- Pb(NH$_3$)$_2$(H$_2$O)$_2$²⁺ (aq), distorted seesaw, singlet: ωB97M-V/SMD//B3LYP-D4 with no outer waters Wiberg bond order between lead and the ammonia nitrogen 0.41, Wiberg bond index (WBI) of the Pb–water bond 0.21